Computed values

| Formula | Space group | System | Theory | Strain energy [meV per atom] | Direction-averaged in-plane stress σ_ip (positive for tension) [GPa] |
|---|---|---|---|---|---|
| In4PAs3 | R3m | +3% biaxial strain in the (0001) plane | PET-OMat-S (machine-learned potential) | 16.59 | 2.929 |
| Pd₃Nb₂S₈ | Pbam, orthorhombic | biaxially strained by -1.5% in the (001) plane | DFT (PBE) | 1.388 | -0.726 |
| Co3Cu2 | P3m1 | +1% biaxial strain in the (0001) plane | MEAM (force field) | 2.176 | 2.981 |
| α-WSnO₄ | - | biaxially strained by +1.2% in the (010) plane | DFT (PBEsol) | 1.631 | 1.882 |